Simulation summary

Compound & Symmetry & Case & Functional & Remark & Result & experiment \\
\hline
yttrium nickelate & R$\bar{3}$c, #167 & - & GGA-PBE & - & N(E) within ~0.2 eV of E$_F$ 0.388 states/eV per atom & - \\
PdNi3Si4 & Pm & +1% biaxial strain in the (100) plane & GGA-PBE & - & N(E) within ~0.2 eV of E$_F$ 0.324 states/eV per atom; half-trace of the in-plane stress tensor (compression negative) 1.878 GPa & - \\
hcp Hf & P63/mmc & -1% uniaxial strain along [11-20] & LDA & - & N(E) within ~0.2 eV of E$_F$ 0.842 states/eV per atom; ⟨v$_F$⟩ 3.772 10⁵ m/s & - \\
CrNb2CN2 & Imm2 & - & r²SCAN & - & N(E) within ~0.2 eV of E$_F$ 0.404 states/eV per atom; spin polarisation near the Fermi level 21.96 %; largest local magnetic moment (spin contribution) 2.504 μB & - \\
W$_2$MoCrN$_4$ & P$\bar{3}$m1, #164 & uniaxially strained by -3% along [0001] & AM05 & doubtful: the average over energy may be far from the value at the Fermi level itself, and can even change the other way & N(E) within ~0.2 eV of E$_F$ 0.456 states/eV per atom & - \\
LaGaGe & P$\bar{6}$m2, #187 & - & GGA-PBEsol & doubtful & N(E) within ~0.2 eV of E$_F$ 0.204 states/eV per atom & - \\
LaAu$_3$SiAl & P2/m, #10 & - & RPBE & - & N(E) within ~0.2 eV of E$_F$ 0.378 states/eV per atom & - \\
Fe2NF2Cl & Pmmm & - & GGA-PBEsol & not the ground state & N(E) within ~0.2 eV of E$_F$ 0.832 states/eV per atom; spin polarisation near the Fermi level -26.27 %; largest local magnetic moment (spin contribution) 2.000 μB & - \\
WPtS$_4$ & P$\bar{6}$m2, #187 & - & PBE+D3(BJ) & - & N(E) within ~0.2 eV of E$_F$ 0.521 states/eV per atom & - \\
La$_6$MgInC$_2$ & P4/mmm, #123 & - & GGA-PBEsol & - & N(E) within ~0.2 eV of E$_F$ 1.101 states/eV per atom & - \\
ordered Hf$_{0.2}$Zr$_{0.4}$Ti$_{0.4}$N & R$\bar{3}$m, #166 & +2% strain along [0001], no Poisson relaxation & RPBE & - & N(E) within ~0.2 eV of E$_F$ 0.364 states/eV per atom & - \\
RuCoNi & I4mm, #107 & - & LDA & - & N(E) within ~0.2 eV of E$_F$ 1.417 states/eV per atom; ⟨v$_F$⟩ 2.988 10⁵ m/s; spin polarisation near the Fermi level -6.25 %; largest local magnetic moment (spin contribution) 0.748 μB & - \\
ordered TiSi$_{0.5}$Ge$_{0.5}$ & P2/m, #10 & +3% equibiaxial strain in (001), other strain components zero & r²SCAN & - & N(E) within ~0.2 eV of E$_F$ 0.508 states/eV per atom & - \\
Ru$_3$Te$_5$Se & Cm, #8 & - & GGA-PBE & doubtful & N(E) within ~0.2 eV of E$_F$ 0.229 states/eV per atom & - \\
RuNiSi$_4$ & R$\bar{3}$m, #166 & P = 10 GPa & GGA-PBEsol & - & N(E) within ~0.2 eV of E$_F$ 0.318 states/eV per atom & - \\
YSc$_2$N$_3$ & P$\bar{3}$m1, #164 & -4.5% (0001) biaxial strain & RPBE & - & N(E) within ~0.2 eV of E$_F$ 0.036 states/eV per atom & - \\
In$_2$NAs & R3m, #160 & -2% (0001) biaxial strain & GGA-PBEsol & - & N(E) within ~0.2 eV of E$_F$ 0.212 states/eV per atom; ⟨v$_F$⟩ 3.686 10⁵ m/s & - \\
CoPd & Pmmn, #59 & +0.75% (010) biaxial strain & GGA-PBEsol & - & N(E) within ~0.2 eV of E$_F$ 1.112 states/eV per atom; spin polarisation near the Fermi level -75.95 %; largest local magnetic moment (spin contribution) 1.847 μB; strain energy 0.511 meV per atom; half-trace of the in-plane stress tensor (compression negative) 0.944 GPa & unstrained CoPd (phase not stated): ordered moment = 2 μB (for Co, neutron diffraction) \\
Au$_3$Cu$_3$Sn$_2$ & Amm2, #38 & -4.5% strain along [010], no Poisson relaxation & r²SCAN & - & N(E) within ~0.2 eV of E$_F$ 0.245 states/eV per atom; σ (uniaxial, tension positive) -6.161 GPa & - \\
TiAlN$_2$ & R3m, #160 & - & GGA-PBE & - & N(E) within ~0.2 eV of E$_F$ 0.479 states/eV per atom; ⟨v$_F$⟩ 2.398 10⁵ m/s & - \\
rock-salt ErSb & Fm-3m & - & WC & doubtful: the run may have ended in a false, metastable or unconverged electronic or spin state & N(E) within ~0.2 eV of E$_F$ 8.866 states/eV per atom; ⟨v$_F$⟩ 0.376 10⁵ m/s; spin polarisation near the Fermi level -94.87 % & - \\
NbOS & Cmmm, #65 & - & GGA-PBEsol & - & N(E) within ~0.2 eV of E$_F$ 0.509 states/eV per atom & - \\
ordered Ta$_{0.5}$Nb$_{0.5}$Al$_3$ & P4/mmm, #123 & -1% (001) biaxial strain & WC & - & N(E) within ~0.2 eV of E$_F$ 0.128 states/eV per atom & - \\
ordered Na$_{0.5}$Li$_{0.5}$Te & P6$_3$/mmc, #194 & +0.75% (0001) biaxial strain & GGA-PBEsol & doubtful & N(E) within ~0.2 eV of E$_F$ 0.055 states/eV per atom & - \\